Simulation summary

Crystal; Space group; Method; Result
KBi3O4I2; Cm, #8; HSE06; "calculated least direct gap 2.72 eV; density 7.13 g/cm³"
TlGe3TeI5; P21/m; HSE06; calculated least direct gap 2.12 eV
Ra3SnS4; Cmc21, #36; HSE06; calculated least direct gap 2.84 eV
MgInF3; Pm-3m, #221; HSE06; calculated least direct gap 4.07 eV
(H3O)PbI3; R-3, #148; HSE06; calculated least direct gap 3.83 eV
RbAuI3; C2/m, #12; HSE06; calculated least direct gap 0.94 eV
LiW2N4H3; P3m1, #156; HSE06; calculated least direct gap 1.79 eV
RbPH2; P21/m, #11; HSE06; "calculated least direct gap 2.93 eV; density 2.09 g/cm³; energy above competing phases -47 meV/atom"
BeSO4; I-4, #82; HSE06; calculated least direct gap 9.35 eV
Co3NbO6; R3, #146; HSE06; calculated least direct gap 2.44 eV
Mg(BH4)2; I-4m2; HSE06; calculated least direct gap 7.73 eV
ZnIBr; I212121, #24; HSE06; calculated least direct gap 4.23 eV